First-principles data

Ca3Zn2Al9 (space group Immm) | r²SCAN | bulk modulus 62 GPa
Cu4 Ga4 Sc3 (space group Immm) | r²SCAN | density 6.29 g/cm³
Sr2Ge3O8 (space group C2/m) | GW (G0W0 from r²SCAN) | computed least direct gap 5.79 eV | quasiparticle weight at valence top 0.78 | quasiparticle weight at conduction bottom 0.85 | computed band gap with spin-orbit coupling 5.43 eV | computed least direct gap with spin-orbit coupling 5.79 eV
MnAlCrO4 spinel (space group Imma) | r²SCAN+U | shear modulus 80.1 GPa | Young's modulus 211 GPa | Poisson ratio 0.32 | density 4.56 g/cm³ | hydrostatic bulk modulus 192 GPa | universal anisotropy index 0.66
Ca3MgAl (space group Cmcm) | r²SCAN | states at the Fermi level per eV per atom of its element (Ca 3d) 0.57 | states at the Fermi level per eV per atom of its element (Al 3p) 0.75
natisite-type Li2VSiO5 | HSE06 | computed least direct gap 4.05 eV
Mg3AgGa12 (space group P4/mmm) | r²SCAN | states at the Fermi level per eV per atom of its element (Ag 4d) 0.066 | states at the Fermi level per eV per atom of its element (Ga 4s) 0.11 | states at the Fermi level per eV per atom of its element (Ga 4p) 0.26
S4 Sc1 Ta1 (space group P2/m) | r²SCAN+rVV10 | elastic constant (C44) 12.1 GPa | elastic constant (C55) 12.5 GPa | elastic constant (C66) 59.4 GPa | elastic constant (C15) 2.8 GPa | elastic constant (C25) -3.2 GPa | elastic constant (C35) -0.3 GPa